First-principles data

a free-standing (011) film of 8 cation layers cut from non-polar orthorhombic (Pbcn) Hf0.5Zr0.5O2, indexed on a 4.9 × 5.7 × 5.2 Å cell, Hf and Zr in alternate planes, bare
functional: r2SCAN+rVV10
remark: not checked against measurements
mean cation Bader charge Q_B in cation layer 7 from the higher-vacuum-level side: 2.65 e
mean cation Bader charge Q_B in cation layer 8 from the higher-vacuum-level side: 2.57 e

the reaction N2* → 2 N* on Ir(211)
functional: r2SCAN+rVV10//rev-vdW-DF2
remark: the same calculation in rev-vdW-DF2 missed its lab check; a much lower path may exist
forward barrier E_a,fwd, referenced to the adsorbed reactant: 1.50 eV
E_TS − E(gas-phase reactant): 0.36 eV

α-cristobalite SiO2(101) surface with 4.9 single silanol groups per nm², band of the Si-O stretch of OH bonded to Si (mixed with the bend of OH bonded to Si; motion of the slab's own bonds; the lower in wavenumber of 2 such; one mode per cell) at the reacting site after the step O-H* + MoOCl4 → O-MoOCl3* + HCl, lateral cell size 1.6 nm²
functional: PBEsol
remark: such values missed their lab check in r2SCAN+rVV10; the product may have lower forms; less sure, as it couples to atoms that were held
harm. freq.: 843 1/cm

SZn (space group No. 216), (111) lamella of four hexagonal-stacked layers, both interfaces combined
functional: LDA on r2SCAN geometries
remark: not checked against measurements
fault energy per unit area: 33.7 mJ/m²

F-covered W(110) (8.0 F atoms per nm² on the terrace), etch step *WOF + *F → WOF2(g) (the W is an adatom, and takes F from the terrace), lateral cell area of 1.13 nm²
functional: rev-vdW-DF2//r2SCAN+rVV10
remark: not checked against measurements; a higher saddle may lie on the way; a structure isn't fully relaxed; its electronic state is in doubt; other bonds change too; the open-shell product is less sure; the saddle may be that of another motion
largest cumulative energy rise from any state to a later one on the reaction and desorption pathway: 4.06 eV

clean Mo(110), reaction [C2H5O]* + Mo(NtBu)2(NMe2)2 → NMe2* + [C2H5O]Mo(NtBu)2(NMe2) (Mo(NtBu)2(NMe2)2 = bis(tert-butylimido)bis(dimethylamido)molybdenum) at a full inhibitor layer of ethanol (bound by EtOH → C2H5O* + ½ H2; 5.9 per nm²), less one molecule per cell,, cell footprint 1.54 nm², gas pressure set to 10 Pa
functional: transition-state theory on optB88-vdW//r2SCAN+rVV10
remark: not checked against measurements; a lower path may exist; an unconfirmed saddle; the reference layer relaxed to a lower form; with estimated vibrations
common logarithm of the net per-site reaction rate in s⁻¹ at 150 °C, competition from other reactions ignored: -27.9
common logarithm of the net per-site reaction rate in s⁻¹ at 250 °C, competition from other reactions ignored: -23.8
common logarithm of the net per-site reaction rate in s⁻¹ at 350 °C, competition from other reactions ignored: -20.9

the reaction CH2N* → HCN* + H* on Si-terminated TiSi(210) (axes b < c < a)
functional: RPBE//rev-vdW-DF2
remark: not checked against measurements
ΔE_rxn (species adsorbed separately): 0.67 eV

reaction CH3C(CH)CHC(CH2)CH3* + O* → CH3C(CH)CHC(CH)CH3* + OH* on the Ru(10-15) surface
functional: optB88-vdW//rev-vdW-DF2
remark: the same calculation in rev-vdW-DF2 missed its lab check
activation energy relative to the separately adsorbed reactants: 1.49 eV

GaInO4Zn (space group No. 160), Ga-site Li, orientationally averaged, ordered configuration, 1×10²⁰ cm⁻³ defects in the -2 charge state, without scattering by free carriers
functional: PBEsol (partly with r2SCAN force constants) + T-matrix and Boltzmann transport
remark: the same calculation in r2SCAN missed its lab check on dopants that give free carriers; the defect's scattering is probably a little low; the real, disordered material conducts heat much less well
k_L (T = 200 K): 32.2 W/(m·K)
k_L (T = 400 K): 14.4 W/(m·K)
k_L (T = 600 K): 9.27 W/(m·K)

SiMe3F adsorbed on bare TiN(100), intact molecule, surface coverage 0.86 nm^-2
functional: r2SCAN+rVV10
Bader charge on the adsorbate (net, positive for electron loss): -0.06 e
change in work function on adsorption (ΔΦ): -0.66 eV

polar orthorhombic HfO2 (space group Pca2_1) with 3.12% of the cations replaced by Ca and 6.25% by Nb, fully relaxed, single Hf29Nb2CaO64 SQS
functional: PBEsol
average clamped static dielectric constant: 23.4
long-axis (a) static dielectric constant, strain-clamped: 21.0
constant-strain static dielectric constant, b-axis component: 26.1
ε_33^S (static, polar axis c): 23.1

gas-phase DEA reaction OsH4 + e⁻ → OsH3⁻ + H
functional: CCSD(T)//ωB97X-D3(BJ)
remark: not checked against measurements; a ground state's spin is unsure
thermodynamic threshold energy at 0 K: 1.80 eV

WC (space group P-6m2), free-standing 0.87 nm diameter [0001] nanowire, 16 atoms per repeat, as W8C8
functional: RPBE on rescaled r2SCAN geometries
remark: this method missed its lab check on elements' work functions
workfunction ϕ: 4.73 eV

otherwise H-terminated Si(110), reaction Si3H8(g) → Si3H7* + H* (dissociative adsorption) at two bonded surface atoms (bare Si and bare Si), periodic cell with a 1.25 nm² cross section
functional: HSE06-D3(BJ)//r2SCAN+rVV10 with a ωB97M-V cluster correction
remark: not checked against measurements
energy of adsorption of the unreacted species (exothermic taken as negative): -0.72 eV
reaction energy relative to the separated reactants: -2.56 eV

amorphous In-Ga-Zn oxide (In:Ga:Zn = 2:2:1), O atom (bonded to 3 Ga; 3.96 Å from the defect) at interstitial H (charge -1; as a hydroxyl; nearest metals Ga at 2.3 Å, In at 2.5 Å, In at 2.7 Å, In at 2.9 Å and Zn at 3.2 Å)
functional: r2SCAN
remark: such values missed their lab check; a learned potential made the glass; metals trap two of the electrons, and in HSE06 such forms are almost never as stable as charge +1
¹⁷O quadrupole coupling C_Q (eQV_zz/h): 5.12 MHz
EFG asymmetry parameter η: 0.18

aqueous equilibrium [La(H2O)9]³⁺ + C6H5O7³⁻ ⇌ [La(C6H5O7)(H2O)6] + 3 H2O, ligand, in any protonation state: citrate
functional: r2SCAN-D4/SMD//B3LYP-D4 with 12 explicit outer waters
remark: the same calculation in ωB97M-V/SMD missed its lab check; the method's mean absolute error on like measurements is 1.9 log units
log10 of the complex formation constant at 25 °C: 11.5

amorphous HfO2 with 6.7 OH/nm², reaction O-H* + Hf(OtBu)4 → O-Hf(OtBu)3* + tBuOH (Hf(OtBu)4 = tetrakis(tert-butoxo)hafnium) at a full inhibitor layer of acetylacetone (enol) (bound by Hacac + OH* → C5H7O2* + H2O; 3.3 per nm²), less one molecule per cell,, cell footprint 1.19 nm², gas pressure set to 10 Pa
functional: transition-state theory on HSE06-D3(BJ)//r2SCAN+rVV10
remark: not checked against measurements; a surface atom is drawn up, over an unknown barrier; an unconfirmed saddle; crowded by its periodic images; one patch of a glass that a learned potential made; with estimated vibrations
common logarithm of the net per-site reaction rate in s⁻¹ at 150 °C, competition from other reactions ignored: -20.8
common logarithm of the net per-site reaction rate in s⁻¹ at 250 °C, competition from other reactions ignored: -18.4
common logarithm of the net per-site reaction rate in s⁻¹ at 350 °C, competition from other reactions ignored: -16.8

the gas-phase dissociation TiCp(OMe)2⁻ → Ti(OMe)2 + Cp⁻
functional: ωB97M-V//ωB97X-D3(BJ)
remark: not checked against measurements; a ground state's spin is unsure; more diffuse functions might bind the anion more; the ion is at best metastable
dissociation energy D_0: 2.21 eV

amorphous Al2O3 with 7.2 OH groups/nm², Cl atom (in Cl2P; bonded to P; one of 2 alike) of reacted PCl3 (split into Cl2P (on O) and HCl (with H from the slab, with no bond to the surface)), at a coverage of 0.90/nm²
functional: r2SCAN ΔSCF on r2SCAN+rVV10 geometries
remark: not checked against measurements; one small patch, and a learned potential made the glass; the surface is metastable, as it has a lower form; other products may be lower
E_B(Cl 2p3/2) − E_B(Cl 2p3/2, Cl bonded to P in PCl3 gas): -2.00 eV
initial-state contribution to the Cl 2p3/2 core-level shift relative to Cl bonded to P in gas-phase PCl3: -1.07 eV
core-hole screening part of the Cl 2p3/2 CLS relative to Cl bonded to P in an isolated PCl3 molecule: -0.93 eV

gas-phase reaction e + SiHF2Br → SiHF2 + Br⁺ + 2e
functional: B2GP-PLYP-D3(BJ)//ωB97X-D3(BJ)
remark: not checked against measurements
thermodynamic threshold energy at 0 K: 15.83 eV

β-Ga2O3(100) slab in vacuum (2 cation layers, bulk space group C2/m), indices defined for lattice constants 12.2, 3.0, 5.8 Å, nothing adsorbed
functional: HSE06 on r2SCAN+rVV10 geometries
remark: not checked against measurements
surface energy (mean of both faces): 0.49 J m-2
energy relative to the bulk β (C2/m) phase: 269.5 meV per cation
absolute difference in E_vac between the top and bottom surfaces: 0.00 eV

an isolated pair of neutral Cr and In atoms, lowest electronic state found
functional: scalar-relativistic r2SCAN
ΔE from the lowest to the next-lowest electronic configuration found at R = 1.5 Å: 0.24 eV
ΔE from the lowest to the next-lowest electronic configuration found at R = 1.6 Å: 0.06 eV
ΔE from the lowest to the next-lowest electronic configuration found at R = 1.8 Å: 0.45 eV
ΔE from the lowest to the next-lowest electronic configuration found at R = 2 Å: 0.26 eV
ΔE from the lowest to the next-lowest electronic configuration found at R = 2.2 Å: 0.10 eV
ΔE from the lowest to the next-lowest electronic configuration found at R = 2.4 Å: 0.07 eV

amorphous phase of In-Ga-Zn-O with 4:1:1 cation stoichiometry, 11 O atoms (those within 4 Å of the defect) at interstitial H (charge -1; as H on metal; nearest metals In at 1.9 Å, Zn at 2.0 Å, In at 2.0 Å, Ga at 3.2 Å and In at 3.5 Å)
functional: r2SCAN
remark: not checked against measurements; a learned potential made the glass; usually not the lowest form at this charge; without the cell's charged background, about 0.2 eV higher per unit of positive charge
mean initial-state chemical shift in O 1s binding energy with respect to the same sites in the defect-free host: -0.09 eV

Mo2N (space group No. 141), interstitial Ta diffusion
functional: r2SCAN
remark: not checked against measurements; the host's order may not be its lowest; the perfect host can distort, which makes this less sure; the whole cell distorts, so it may depend on the cell's size; a lower, rearranged form of the interstitial may be missing; a lower path may be missing
migration energy along [100]: 1.63 eV
upper bound on the barrier to 3D long-range migration, E_m: 2.20 eV
formation energy of the highest transition state for Ta migration, referenced to bulk Ta: 7.09 eV
E_m for the direct interstitial mechanism, solute never residing on a host site: 1.35 eV

gaseous Ru(acac)2(CO)2, 10 Pa in 100 Pa of N2, acac: acetylacetonate
functional: unimolecular rate theory on ωB97M-V//PBE0-D3(BJ)
remark: this method missed its lab check on main-group rates
log10 of an upper bound on the summed rates of all one-step unimolecular decomposition channels in s⁻¹ at 100 °C: -3.9
log10 of an upper bound on the summed rates of all one-step unimolecular decomposition channels in s⁻¹ at 200 °C: 0.8
log10 of an upper bound on the summed rates of all one-step unimolecular decomposition channels in s⁻¹ at 300 °C: 3.8
log10 of an upper bound on the summed rates of all one-step unimolecular decomposition channels in s⁻¹ at 400 °C: 5.8
temperature for an upper-limit total one-step unimolecular decomposition rate of 0.01 s⁻¹: 135 °C

4H-CSi (space group No. 186), H in an interstitial position adjacent to C-site N, 4H, q = 0, C site (4 × Si at 1.89 Å)
functional: r2SCAN
mean Bader charge on 2 C atoms at 3.2 Å from the defect centre: -2.73 e
C Bader charge (one atom, 3.4 Å from the defect center): -2.71 e
mean Bader charge on 2 Si atoms at 3.6 Å from the defect centre: 2.73 e
C Bader charge (one atom, 3.8 Å from the defect center): -2.74 e

clean monoclinic ZrO2(-111) surface, C atom (bonded to H and 2 C; one of 5 alike) of intact adsorbed aniline, at a coverage of 0.75/nm²
functional: r2SCAN ΔSCF on r2SCAN+rVV10 geometries
remark: not checked against measurements
core-level C 1s binding-energy shift (relative to C bonded to H and 2 C in gaseous aniline, 1.39 and 1.39 Å from its heavy neighbours): -0.05 eV
initial-state part of the C 1s shift (relative to C bonded to H and 2 C in gaseous aniline, 1.39 and 1.39 Å from its heavy neighbours): 1.10 eV
final-state (screening) part of the C 1s shift (relative to C bonded to H and 2 C in gaseous aniline, 1.39 and 1.39 Å from its heavy neighbours): -1.15 eV

aqueous conversion of [Ge(C2H2O3)(OH)2(H2O)] (trigonal bipyramidal, singlet, ligand bound by 1 alcohol O and 1 carboxyl O) to [Ge(C2H3O3)(OH)3] (tetrahedral, singlet, ligand bound by 1 alcohol O, protonated at carboxyl O), balanced by liquid water; ligand, in any protonation state: glycolate
functional: r2SCAN-D4/SMD//B3LYP-D4 with no outer waters
remark: not checked against measurements
standard Gibbs energy change (ΔG°, 25 °C): 10.5 kJ/mol

amorphous InGaO_x (In/Ga = 1/1), O atom (bonded to 2 In and 1 Ga; 3.34 Å from the defect) at an O vacancy holding one H (charge +1; as H on metal; the missing O was bonded to 3 In; nearest metals In at 2.0 Å, In at 2.1 Å, In at 2.5 Å, Ga at 3.2 Å and In at 3.5 Å)
functional: HSE06 on r2SCAN geometries
remark: such values missed their lab check; a learned potential made the glass
¹⁷O quadrupole coupling C_Q (eQV_zz/h): 3.74 MHz

clean Cu(111), (diisopropylamino)silane adsorbed on a full inhibitor layer of butanethiol (bound by BuSH → C4H9S* + ½ H2; 6.1 per nm²), less one molecule per cell,, cell footprint 1.48 nm², gas pressure set to 10 Pa
functional: transition-state theory on optB88-vdW//r2SCAN+rVV10
remark: not checked against measurements; with estimated vibrations
log₁₀ of the equilibrium fractional surface coverage of the undissociated molecule at 250 °C, reactions excluded: -7.3

the reaction CH3N(C)CH2CH2N(CH)CH3* → CH3N(C)CH2CH2NCH3* + CH* on Al/Ni-terminated NiAl(110)
functional: rev-vdW-DF2
remark: not checked against measurements
ΔE_rxn (species adsorbed separately): -0.08 eV

thermal ALD of WSi2 on Si-terminated tetragonal WSi2(112) from WO2Cl2, then SiCl4, then H2, doses: 10 Pa for 2 s then 100 Pa for 10 s then 100 Pa for 10 s, with 5 s purges
functional: a mean-field microkinetic model on rev-vdW-DF2 (worse than guessing on published processes)
remark: this model missed its lab check; some by-products' volatility is assumed; saturation is unsure, as dense layers rebuild the surface; no growth of WSi2, with solid SiO2 favoured; that may be false, as this functional puts deposition too far uphill
net GPC (Si, 200 °C): 0.00 atoms/nm²
net GPC (W, 200 °C): 0.00 atoms/nm²